[HSE] interstitial O close to the interfaces between SiO2 and both polar basal faces of 4H-SiC (model 3), 5.6 Å into the 4H-SiC from interface 1 (4H-SiC Si face (0001) against SiO2), q=+2 bonding 1 C + 2 Si, q=-2 bonding 4 Si (remark: one site in one model; its depth differs with its charge; this method missed its lab check): defect level (+1/0) above E_V of 4H-SiC = 0.28 eV, E_C − ε(+1/0) of 4H-SiC = 2.85 eV, Fermi level above the amorphous SiO2 VBM at which charge states +1 and 0 have equal formation energy = 2.73 eV, E_CBM(a-SiO2) − ε(+1/0) = 4.75 eV, defect level (0/-2) above E_V of 4H-SiC = 2.68 eV, E_C − ε(0/-2) of 4H-SiC = 0.46 eV